Simulation summary

## Ge2Sc2SeTe4 (Cm)
DFT-PBEsol results
formation energy: -0.73 eV/atom

## ZrSSe, neutral Se vacancy (site 2 of 3) in a sheet, 24-atom cell
DFT (LDA) results
work function: 5.24 eV

## (010) ordered Sc0.8Al0.2N surface (Immm), film 8.9 angstroms in thickness
HSEsol results
theoretical band gap: 1.39 eV

## GeSe2, neutral Ge monovacancy in a sheet, periodic cell with 36 atoms
DFT-PBE results
electron affinity: 4.65 eV